DFT results

At the r2SCAN meta-GGA level, La3Ru2In3 [C2/m] shows a net magnetic moment μ of 0.00 Bohr magnetons per atom.
According to r2SCAN+U, LiCuMgCrO₄ [#10] has a net magnetic moment μ of 0.00 Bohr magnetons per atom.
According to r2SCAN+rVV10, SnNbO₃ [#2] has a net magnetic moment μ of 0.00 Bohr magnetons per atom.
According to r2SCAN+rVV10, Mg₅CrAs₄ [#11] (remark: the magnetic order is undecided) has a net magnetic moment μ of 0.40 Bohr magnetons per atom.
At the r2SCAN meta-GGA level, YPtAs [#194] shows a net magnetic moment μ of 0.00 Bohr magnetons per atom.
At the r2SCAN+rVV10 level, Mn₂Pd [#63] shows a net magnetic moment μ of 0.00 Bohr magnetons per atom.
At the r2SCAN meta-GGA level, PtSiO₄ [#162] shows a net magnetic moment μ of 0.00 Bohr magnetons per atom.
At the r2SCAN meta-GGA level, Li2Ba4Hf5Ta6O23 [P-3m1] shows a net magnetic moment μ of 0.00 Bohr magnetons per atom.
According to r2SCAN meta-GGA, AlTiTaN4 [Pmc21] has a net magnetic moment μ of 0.00 Bohr magnetons per atom.
According to r2SCAN+rVV10, Bi₆WO₁₂ [#148] has a net magnetic moment μ of 0.00 Bohr magnetons per atom.
At the r2SCAN+rVV10 level, NbMn₂ Laves phase shows a net magnetic moment μ of 0.00 Bohr magnetons per atom.
According to r2SCAN meta-GGA, NdCo₃Ga₂ [#65] (remark: 4f moments left out) has a net magnetic moment μ of 0.00 Bohr magnetons per atom.